Calculated properties

formula; space group; system; functional; remark; result
reaction Al(Cp)* → Al* + (Cp)* on Al-terminated NiAl(100); -; -; harmonic transition-state theory on optB88-vdW//rev-vdW-DF2; "the same calculation in rev-vdW-DF2 missed its lab check on barriers; the barrier may be far too high, as the path may not begin at the reactant's lowest pose"; "log10(k_rev/s⁻¹) at 300 °C, per site at unit coverages -0.5; log10 of the reactive sticking coefficient at 300 °C 0.0"
4H-SiC; P63mc; Ir_C defect, 4H polytype, C k site, charge state -1, Ir relaxed off-site, free-carrier scattering neglected, defect concentration 1×10²⁰ cm⁻³; PBEsol (partly with r2SCAN force constants) + T-matrix and Boltzmann transport; "the same calculation in r2SCAN missed its lab check on dopants that give free carriers; the defect's scattering is probably a little low; from a small supercell, whose images affect the defect strongly"; "average inverse relaxation time for phonon-defect scattering at 2 THz 8.7 ns⁻¹; average inverse relaxation time for phonon-defect scattering at 3 THz 420 ns⁻¹; average inverse relaxation time for phonon-defect scattering at 4 THz 340 ns⁻¹; average inverse relaxation time for phonon-defect scattering at 6 THz 90 ns⁻¹; average inverse relaxation time for phonon-defect scattering at 8 THz 120 ns⁻¹; average inverse relaxation time for phonon-defect scattering at 12 THz 130 ns⁻¹"
chlorinated rutile TiO2(110), with 2.6 terminal Cl and 2.6 bridging Cl per nm²; -; recoil ejection of TiCl from the surface, single 23.34 eV recoil event, entire TiCl fragment knocked perpendicularly away from the surface, initially held by 5 Ti–O bonds with its Ti atom 2.21 Å lower than the highest atom, lateral cell area 1.15 nm², 0 K; r2SCAN molecular dynamics; -; "maximum restoring force on TiCl 9.31 eV/Å; TiCl displacement along the outward normal at peak force 1.70 Å; angle between the TiCl velocity and the surface normal at the moment of escape 16 °; lateral center-of-mass kinetic energy of TiCl upon detachment from the surface 0.14 eV; KE_rot + KE_vib of TiCl as it clears the surface 0.06 eV; substrate kinetic energy as TiCl escapes from the surface 3.68 eV"
Si(110) surface with all other sites capped by H; -; band of the bend of SiH bonded to three Si (4 modes per cell) beside the reacting site before the step SiH2Cl2(g) → SiH2Cl* + Cl* (at two bonded surface atoms (bare Ge and bare Ge)), cell area 1.3 nm²; r2SCAN+rVV10; not checked against measurements; out-of-plane IR intensity per cell 1.8 km/mol
interstitial H near the interface of HfO2 on GaAs(110); -; 0.2 Å into the GaAs from interface 2, the lower (110) face of GaAs against HfO2, bonded to 1 O at charge +1, bonded to 2 Hf at charge -1; HISS; "one site in one model; one charge is only metastable; the same calculation in HSE06 missed its lab check"; trap energy E_T − E_V for the +1/0 transition, with respect to the GaAs valence band 1.72 eV
A-type La2O3; -; Si_La-Vac_O associate, charge +3, at a 4-fold site of O, 6-fold site of O and a 4-fold site of O, C1 symmetry, local vibrational mode: the 3rd highest of 4, mainly a stretch of O-Si; r²SCAN; -; "mode kinetic energy fraction on O at 1.68 Å from the defect's Si 0.59; mode kinetic energy fraction on the defect Si 0.15; mode kinetic energy fraction on O at 1.67 Å from the defect's Si 0.12; mode kinetic energy fraction on O at 1.66 Å from the defect Si atom (higher value of 2 such neighbors) 0.10; KE(O)/KE(mode) for O at 1.66 Å from defect Si (lower ratio of 2 such atoms) 0.03"
outward diffusion of N at the ferromagnetic Ni(111) surface; -; 2.1 N atoms/nm², from its most stable site up to 2.15 Å deep to that on the surface; RPBE on rescaled rev-vdW-DF2 geometries; the same calculation in rev-vdW-DF2 missed its lab check; overall activation barrier E_a (not ZPE-corrected) 0.49 eV
HfO2; Pca21; Si_Hf-Ti_Hf associate, charge -3, spin 3/2, about C1 symmetry, nucleus: O with 3 Hf at 2.08 to 2.14 Å, 5.76 Å from the atom with the most spin; r2SCAN on HSE06 geometries; "a state with opposed spins is lower; the ground state is unsure; the electron may be partly the host's own; in a test radical the isotropic part was over 25% off the all-electron value"; "isotropic hyperfine parameter a for ¹⁷O -15.7 MHz; anisotropic ¹⁷O hyperfine coupling constant b (A∥ = a + 2b) -1.41 MHz"
ZnInGaO4; R3m; Mg_Zn defect, modeled as ordered, uncharged defects at 1E20/cm³; r2SCAN + T-matrix and Boltzmann transport; "this method missed its lab check; the real, disordered material conducts heat much less well"; "average defect scattering rate of 0.5 THz phonons from the force-constant difference alone 0.00060 ns⁻¹; average defect scattering rate of 1 THz phonons from the force-constant difference alone 0.010 ns⁻¹; average defect scattering rate of 1.5 THz phonons from the force-constant difference alone 0.086 ns⁻¹; average defect scattering rate of 2 THz phonons from the force-constant difference alone 0.18 ns⁻¹"
free-standing (111) slab of polar orthorhombic (Pca21) HfO2 with 6 cation layers; -; polar axis c, 1 OH⁻ on the positive face and 1 H⁺ on the negative face, with 2 La for Hf and 1 O vacancy per 45 Å² cell, dopants in the outermost cation layer at the positive face; r2SCAN+rVV10; "not checked against measurements; sensitive to the arrangement of H"; change in vacuum-level offset upon doping (positive-polarization face minus negative-polarization face) -1.37 eV
amorphous ternary oxide containing gallium and zinc in a mole ratio of 1 to 2; -; Zn atom (bonded to 4 O at 1.94 to 2.05 Å), quenched structure 6, no defects; LAK on r2SCAN geometries; "such values missed their lab check; a learned potential made the glass"; ⁶⁷Zn quadrupolar coupling constant C_Q 20.6 MHz
amorphous Ga2O3; -; "O atom (bonded to 3 Ga; 3.97 Å from the defect) at an O vacancy holding two H (charge +2; as one H on metal and a hydroxyl; the missing O was bonded to 3 Ga; nearest metals Ga at 1.8 Å, Ga at 1.8 Å, Ga at 2.3 Å, Ga at 2.9 Å and Ga at 3.3 Å)"; r²SCAN; "not checked against measurements; a learned potential made the glass; without the cell's charged background, about 0.2 eV higher per unit of positive charge; with the core hole its sign may differ"; "initial-state oxygen 1s core-electron binding energy minus its mean value in the film without defects 0.75 eV; O 1s binding energy shift in the initial-state approximation, relative to the same atom without the defect -0.04 eV"